second intermediate minimum on the reaction profile for Si–N scission by NH2O⁻ in the water-solvated silicon nitride model cluster Si(NH2)2F-NHSiH3, 3 further explicit waters, etchant at 1 mol/L, associative path; at this point: adduct
functional: B3LYP-D4/C-PCM
d(Si–N) for the bond to the leaving group: 1.744 Å
Si–O bond distance (new bond): 1.659 Å
angle between the newly formed bond and the leaving-group bond: 118 degrees

capture of a free electron by vapor-phase Zn(SiH3)2 with dissociation to Zn(SiH3)⁻ + SiH3
functional: ωB97M-V//ωB97X-D3(BJ)
remark: not checked against measurements
0 K thermochemical threshold energy: 1.58 eV

A-lanthanum oxide, point defect Ni(La), using elemental reference phases for the atomic chemical potentials
functional: DFT-HSE06
remark: a hybrid suits this metal reservoir poorly; not checked against measurements
formation energy with the Fermi level at midgap: 6.35 eV
q minimizing the formation energy E_f(q) at EF = Eg/2 above the VBM: -1 e
ΔEf(q = +3) with the Fermi energy at the VBM: 4.12 eV
ΔEf(q = +2) with the Fermi energy at the VBM: 4.94 eV
ΔEf(q = 0) with the Fermi energy at the VBM: 7.53 eV
ΔEf(q = -1) with the Fermi energy at the VBM: 8.98 eV

CHOH on Si-terminated Mo3Si(110)
functional: rev-vdW-DF2
d(C_ads–Si_surf), shortest: 1.90 Å
d(C_ads–Mo_surf), shortest: 2.18 Å
d(O_ads–Mo_surf), shortest: 2.25 Å
intramolecular C–H bond length of the adsorbed species: 1.10 Å
intramolecular C–O bond length of the adsorbed species: 1.50 Å
intramolecular O–H bond length of the adsorbed species: 0.98 Å

Mn-doped polar orthorhombic Hf0.5Zr0.5O2 (Pca2₁) with Mn on 3.12% of cation sites and charge-compensating vacancies on 1.56% of O sites, no applied stress, one SQS realization with cell contents Zr16Hf15MnO63
functional: DFT-PBEsol
remark: not checked against measurements
direction-averaged optical permittivity: 5.35

Al(C2H5)2(EtCp) adsorbed on Al/Co-terminated CoAl(110)
functional: optB88-vdW//rev-vdW-DF2
remark: the same calculation in rev-vdW-DF2 missed its lab check on binding energies
harmonic Gibbs free energy of adsorption at 10 Pa and 200 °C: -1.18 eV
harmonic Gibbs free energy of adsorption at 10 Pa and 300 °C: -0.83 eV
harmonic Gibbs free energy of adsorption at 10 Pa and 400 °C: -0.49 eV

the aqueous conversion of [Cu(C6H5O2)(H2O)3]⁺ (square pyramidal, doublet, ligand bound by 1 phenolic O and 1 phenolic OH, protonated at coordinated phenolic O) to [Cu(C6H5O2)(H2O)4]⁺ (square pyramidal, doublet, ligand bound by 1 phenolic O, protonated at phenolic O), balanced by liquid water; ligand, in any protonation state: catecholate
functional: PBE0-D3(BJ)/SMD//B3LYP-D4 with no outer waters
remark: not checked against measurements
change in standard Gibbs free energy at 25 °C: 1.8 kJ mol⁻¹

the gas-phase reaction SiHMe(OEt)2 + HF → SiHF(OEt)2 + CH4
functional: transition-state theory on ωB97M-V//PBE0-D3(BJ)
remark: not checked against measurements; the barrier from the reactants' complex may be much higher
log10(k′/s⁻¹), with k′ the pseudo-first-order rate constant at 100 Pa co-reactant and 200 °C: -12.4
log10(k′/s⁻¹), with k′ the pseudo-first-order rate constant at 100 Pa co-reactant and 300 °C: -9.9
log10(k′/s⁻¹), with k′ the pseudo-first-order rate constant at 100 Pa co-reactant and 400 °C: -8.2

m-phase (P21/c) ZrO2 containing 12.5 at.% La on a cation basis and compensating V_O on 3.12% of the O sites, with La successively filling adjacent cation planes parallel to (001) of the polar phase, variable-cell relaxation to zero stress, Zr28La4O62 supercell
functional: DFT-r2SCAN
remark: not checked against measurements
shortest lattice parameter of the pseudocubic cell: 5.203 Å
intermediate pseudocubic lattice constant: 5.277 Å
maximum pseudocubic lattice parameter: 5.383 Å

monolayer SnSe2 on monolayer HfSe2 (parallel, AbC AbC stacking), site letters run upward, cations lowercase and anions uppercase, layers constrained to equal in-plane lattice constants
functional: HSE06-D3(BJ) on r²SCAN+rVV10 geometries
remark: not checked against measurements
dipole potential step (upper vacuum relative to lower vacuum): -33.4 mV

4H-silicon carbide, point defect Cr(Si), at a cubic (k) Si lattice site, total spin moment 2 μB in the 0 charge state and 3 μB in the -1 charge state
functional: HISS
remark: from an extrapolated curve; such barriers missed their lab check, and real ones can be far lower
classical barrier to electron trapping by the defect in charge state 0, from configuration-coordinate curves: 0.34 eV

amorphous indium-zinc oxide (2:1 In:Zn), O atom (bonded to 4 In; 2.81 Å from the defect) at interstitial H (charge -1; as a hydroxyl; nearest metals In at 2.5 Å, Zn at 2.6 Å, In at 2.7 Å, In at 2.9 Å and In at 2.9 Å)
functional: HSE06 on r²SCAN geometries
remark: such values missed their lab check; a learned potential made the glass; it may ionize in a larger cell; metals trap two of the electrons, and in HSE06 such forms are almost never as stable as charge +1; includes a lasting rearrangement of the glass
¹⁷O C_Q: 2.05 MHz

a free-standing (0001) film of 3 cation layers cut from wurtzite (P63mc) AlN, 2×2 cell, with 1 × (N³⁻ added on the positive face and N³⁻ taken off on the negative face) per 33 Å² cell
functional: LDA on r²SCAN+rVV10 geometries
remark: not checked against measurements; unsure, as the film's gap is nearly or fully closed in r2SCAN+rVV10
surface energy γ (mean of both faces): 3.34 J/m^2
excess energy over wurtzite bulk (P63mc): 1159.5 meV per cation
vacuum level (VL) offset of the +P face with respect to the −P face: -0.18 eV

hydroxylated monoclinic HfO2(-111) surface with 2.3 terminal and 2.3 bridging OH groups per nm², aniline adsorbed, 1.31 nm² periodic slab model
functional: transition-state theory on rev-vdW-DF2//r²SCAN+rVV10
remark: not checked against measurements
Arrhenius E_des for intact molecular desorption at 250 °C: 1.35 eV
log10 of the molecular desorption rate constant in s⁻¹ at 150 °C: 2.0
log10 of the molecular desorption rate constant in s⁻¹ at 250 °C: 5.1
log10 of the molecular desorption rate constant in s⁻¹ at 350 °C: 7.1
log10 of the molecular desorption rate constant in s⁻¹ at 450 °C: 8.6

substitutional defect Ni_Mo in an unsupported 2H-MoTe2 sheet one monolayer thick
functional: DFT-HSE06
remark: such sites, shapes and spins missed their lab check
d(Ni–Te) to the nearest neighbour at q = -1: 2.57 Å
Bader (QTAIM) charge of the Ni atom, q = -1: 0.00 e
d(Ni–Te) to the nearest neighbour at q = -2: 2.56 Å
Bader (QTAIM) charge of the Ni atom, q = -2: 0.02 e

bare Ru(0001), tetrakis(dimethylamido)hafnium adsorbed on a full inhibitor layer of butanethiol (bound by BuSH → C4H9S* + ½ H2; 5.7 per nm²), 1.57 nm² cell
functional: rev-vdW-DF2//r²SCAN+rVV10
remark: not checked against measurements
adsorption energy for molecular (undissociated) adsorption, negative if favourable: -0.49 eV

dissociative ionization of gaseous CoBr(CO)2 by electron impact to give CoBr(CO) + CO⁺ + 2 e⁻
functional: CCSD(T)//ωB97X-D3(BJ)
remark: not checked against measurements
0 K thermochemical threshold energy: 14.99 eV

the gas-phase dissociation BCl2(NMe2) → BCl(NMe2) + Cl
functional: r²SCAN-D4//ωB97X-D3(BJ)
remark: not checked against measurements
ΔE_diss(0 K): 4.99 eV

m-Hf0.5Zr0.5O2 (010) slab in vacuum (P21/c, 6 cation layers), alternating Hf and Zr planes, 2 O replaced by NH per 27 Å² cell on each surface
functional: HSE06 on r²SCAN+rVV10 geometries
remark: not checked against measurements; sensitive to the arrangement of H; the k-mesh can miss a band edge
E_vac − E_VBM averaged over both surfaces: 6.25 eV
depth of the conduction band minimum below the vacuum level, averaged over both faces: 1.40 eV
computed VBM–CBM gap (counting any surface states): 4.85 eV

amorphous phase of In-Ga-Zn-O with 4:1:1 cation stoichiometry, O atom (bonded to 4 In; to 3 In without the defect; 2.97 Å from the defect) at interstitial H (charge -1; as H on metal; nearest metals Zn at 1.8 Å, In at 1.8 Å, In at 2.8 Å, Ga at 2.9 Å and In at 3.0 Å)
functional: LAK on r²SCAN geometries
remark: such values missed their lab check; a learned potential made the glass; usually not the lowest form at this charge
¹⁷O C_Q: 4.69 MHz

short-circuited TiN(111)/Hf0.5Zr0.5O2(001)/TiN(111) capacitor with a polar Pca2_1 film and Ti-terminated electrodes, ordered-alloy film of 8 cation layers, rocksalt TiN strained to the film lattice, monodomain with sharp interfaces, P relative to cubic fluorite, 1/6 O added per outermost cation at the top interface, P directed toward the top electrode
functional: r²SCAN+rVV10
remark: not checked against measurements; sensitive to spin
mid-film electric displacement: 53.0 μC cm⁻²

atomic O adsorbed on Si-terminated MnP-type RhSi(011) (axes b < a < c)
functional: RPBE//rev-vdW-DF2
remark: the same calculation in rev-vdW-DF2 missed its lab check
ΔE_form (ref. H2O(g) and H2(g)): 0.43 eV

capture of a free electron by vapor-phase Ti(SiH3)4 with dissociation to Ti(SiH3)3⁻ + SiH3
functional: PBE0-D3(BJ)//ωB97X-D3(BJ)
remark: not checked against measurements
0 K thermochemical threshold energy: -0.98 eV

interstitial Au atom in hydrogenated amorphous silicon containing 10 at.% hydrogen, averaged over the lowest-energy site in each cell
functional: DD-PBE0 on r²SCAN geometries
remark: not checked against measurements; a learned potential made the glass
trap level Et − Ev (-/+): 0.59 eV